Crystal  Space group  Theory  ΔEf [eV/atom]  measured
triclinic tetravanadium heptoxide (V4O7)  P-1  revPBE  -2.2  formation enthalpy = -2.5 eV/atom (298 K)